compound, system, theory, remark, minimum F-Cu distance [Å], Bader charge on the fluorine solute [e], dilation normal to the GB plane relative to the clean GB [Å]
fcc Cu Σ27 (115)[11̄0] STGB with F, "substitutional (Cu replaced), solute loading 1.0 atoms per nm²", r²SCAN, may depend on the cell's size, 2.12, -0.76, 0.00